| Crystal | Space group | experiment | Method | Result |
|---|---|---|---|---|
| triclinic CoVO3 | P-1 | Curie-Weiss temperature = -22 K (ilmenite type, triclinic, corrected for atomic diamagnetism, Curie-Weiss fit) | r2SCAN linear response | spin-wave bandwidth (linear response) 160 meV; linear-response Curie–Weiss temperature ΘCW 19 K; linear-response magnon speed 12.0 km/s; T_N^MFA (linear response) 272 K |
| tetragonal RbFeZnAs2 | I-4m2 | - | r2SCAN linear response | spin-wave bandwidth (linear response) 181 meV; linear-response Curie–Weiss temperature ΘCW -1071 K; linear-response magnon speed 77.9 km/s |
| monoclinic KRuSe2 | C2/c | - | r2SCAN linear response | spin-wave bandwidth (linear response) 229 meV; linear-response Curie–Weiss temperature ΘCW -521 K; linear-response magnon speed 79.0 km/s; T_N^MFA (linear response) 687 K |
| orthorhombic CsZnFeTe3 | Pmm2 | - | r2SCAN linear response | spin-wave bandwidth (linear response) 140 meV; linear-response Curie–Weiss temperature ΘCW -973 K; linear-response magnon speed 69.5 km/s |
| monoclinic VO | C2/m | - | r2SCAN linear response | spin-wave bandwidth (linear response) 370 meV; linear-response Curie–Weiss temperature ΘCW -1749 K; linear-response magnon speed 106.8 km/s; T_N^MFA (linear response) 1378 K |
| cubic KFePtF6 | F-43m | - | r2SCAN linear response | spin-wave bandwidth (linear response) 267 meV; linear-response Curie–Weiss temperature ΘCW -448 K; linear-response spin-wave stiffness constant 923 meV Å²; TC^MFA (linear response) 802 K |
| orthorhombic CuMgO2 | Pmma | - | r2SCAN linear response | spin-wave bandwidth (linear response) 381 meV; linear-response Curie–Weiss temperature ΘCW -181 K; linear-response magnon speed 150.5 km/s |
| tetragonal PdF2 | I4_1/amd | - | r2SCAN linear response | spin-wave bandwidth (linear response) 180 meV; linear-response Curie–Weiss temperature ΘCW -498 K |
| cubic BaReO3 | Pm-3m | - | r2SCAN linear response | spin-wave bandwidth (linear response) 348 meV; linear-response Curie–Weiss temperature ΘCW -1110 K; linear-response magnon speed 122.1 km/s; T_N^MFA (linear response) 1459 K |